Task: estimate the r2SCAN result for Nd14Ti15O39S12 (C2).
Answer: formation energy from the elements -3.21 eV atom⁻¹

As measured, ZnMoO4 (P2/c) has a band gap of 3.22 eV (wolframite).
Q: What does HSE06 give for beta-ZnMoO4?
A: The calculated energy gap is 3.54 eV.

Q: What does an independent-particle absorption spectrum (r²SCAN+rVV10, shifted to HSE06's gap) give for Hg3SnF6 (P-1)?
A: The optical anisotropy Δn (589 nm) is 1.219, the RI at 589 nm is 2.37 and the calculated offset of the absorption edge above Eg is 0.55 eV.

Task: estimate the r2SCAN result for MgCu2Si2 (I4/mmm).
Answer: resistivity ρ at 300 K 9.9 micro-ohm cm

Q: What does r2SCAN give for LiCuAl2 (Fm-3m)?
A: The resistivity ρ at 300 K is 9.0 micro-ohm cm.

Q: What does r2SCAN give for the (100) surface of LiAlH4 (Cmmm)?
A: The E_vac − E_VBM is 6.40 eV.

Q: What does an optimally tuned hybrid with spin-orbit coupling give for HgZnGeS4 (I-4)?
A: The calculated energy gap is 2.71 eV.

Q: What does LDA against the same mixture give for fluorite-type PtGa2 (Fm-3m) (compare: mixture)?
A: The formation energy with respect to competing phases (LDA) is -17 meV/atom.

Task: estimate the PBE, from the Fermi surface result for γ′-Fe4N (Pm-3m).
Answer: mean plasma energy ħω_p 3.75 eV

Task: estimate the PBE result for Li2NiAl3 (P4/mmm).
Answer: volumetric mass density 3.05 g cm⁻³, E_compound − E_competing phases 95 meV/atom, cohesive energy (E_coh) 3.33 eV atom⁻¹ and Fermi-level density of states 0.30 per eV per atom

Task: estimate the r2SCAN result for RaBaBi (I4/mmm).
Answer: atomic volume 48.1 Å³/atom

Q: What does r2SCAN give for Ca3O2Te (P-3m1)?
A: The atomic volume is 18.9 Å³/atom.

Task: estimate the r2SCAN result for α-CsPbI3 (Pm-3m).
Answer: high-frequency dielectric constant ε∞ (r2SCAN) 5.39

Q: What does HSE06 give for InCl3 (P63/mmc)?
A: The calculated energy gap is 4.18 eV.

Task: estimate the r²SCAN+rVV10 result for NaSn2P2 (P-3m1).
Answer: total magnetic moment per atom 0.00 μB per atom

Q: What does r2SCAN give for HgTeO3 (P21)?
A: The optical dielectric constant is 5.13.